{"compound": "rhombohedral sodium metaniobate", "space_group": "R3c", "method": "SevenNet-0+D3(BJ) (machine-learned potential)", "shear modulus (Hill average) [GPa]": 43.88, "Young's modulus (Hill average) [GPa]": 116.3, "elastic constant C11 [GPa]": 193.7, "elastic constant C12 [GPa]": 78.11, "elastic constant C13 [GPa]": 70.87, "elastic constant C33 [GPa]": 175.4}